DFT results

- CdGe2O5 [P-1], (010) surface, 9.9 Å film: HSEsol ionization energy 7.88 eV
- Na₄TlI₅(100) surface [No. 71], 9.1 Å thick layer: r²SCAN ionization energy 5.29 eV
- MgC2, (110) film, about 14 Å thick, with Ge for the outermost C: PBEsol ionization energy 5.28 eV
- ordered Hf₀.₇₅Ti₀.₂₅S₀.₇₅Se₁.₂₅ [No. 6], 2D sheet, thickness of 2 layers: HISS ionization energy 6.48 eV
- CsCNSe [Pnma], (010) surface, 9.5 Å film: r²SCAN ionization energy 5.25 eV
- ordered Sn₀.₈Ge₀.₂Te(100) surface [No. 79], 4.9 Å thick layer: r²SCAN ionization energy 4.48 eV
- Al3PAs2 [I-4m2], (100) surface, 6.0 Å film: LDA ionization energy 5.60 eV
- Ge₃C₂(110) surface [No. 44], 8.1 Å thick layer: LDA ionization energy 4.62 eV
- Hf₂Zr₂SnS₁₀ [No. 12], 2D sheet, 1L nanosheet: HISS ionization energy 7.59 eV
- MgCN₂ (magnesium carbodiimide) [No. 166], (101̄0) surface, 5.6 Å thick layer: HSE06 (remark: doubtful: the cells may differ in a second way, such as a distortion that only some of them made, so their differences needn't come from the stated change) ionization energy 5.94 eV
- HgGaSbTe(112̄0) surface [No. 160], 6.6 Å thick layer: N12-SX ionization energy 5.03 eV
- ordered Rb₀.₈K₀.₂I(110) surface [No. 139], 14.5 Å thick layer: LDA ionization energy 5.85 eV
- V₂AgO₆(100) surface [No. 2], 13.8 Å thick layer: r²SCAN (remark: doubtful) ionization energy 6.95 eV
- ordered GaP₀.₄As₀.₄Sb₀.₂(100) surface [No. 5], 13.4 Å thick layer: HISS ionization energy 5.24 eV
- SrCaAuN [Cmcm], (110) surface, 10.8 Å film: HISS ionization energy 2.69 eV
- ordered InCl₀.₆I₀.₄(100) surface [No. 12], 19.0 Å thick layer: PBEsol ionization energy 5.00 eV
- CsKSiH₆(110) surface [No. 216], 8.6 Å thick layer: PBEsol ionization energy 4.31 eV
- Cu₂AlBSe₄(100) surface [No. 82], 8.1 Å thick layer: HISS+SOC (remark: doubtful: the cells may differ in a second way, such as a distortion that only some of them made, so their differences needn't come from the stated change) ionization energy 6.36 eV
- BiPO₄ (bismuth orthophosphate) [No. 63], (100) surface, 3.5 Å thick layer: r²SCAN ionization energy 7.55 eV
- Sn₂O₃ (ditin trioxide), Bi_Sn (6-fold site) in a sheet, substitution level 1/12: PBEsol (remark: doubtful) ionization energy 5.53 eV
- RbLiGeF6 [P312], (11-20) surface, 10.4 Å film: r²SCAN ionization energy 7.19 eV
- Pb₄SnSTe₄(010) surface [No. 8], 9.1 Å thick layer: r²SCAN ionization energy 4.79 eV
- ordered Cd₀.₂₅Hg₀.₅Zn₀.₂₅S(100) surface [No. 121], 8.6 Å thick layer: LDA ionization energy 6.16 eV
- ordered BaSe₀.₅Te₀.₅(010) surface [No. 59], 10.2 Å thick layer: PBEsol ionization energy 4.18 eV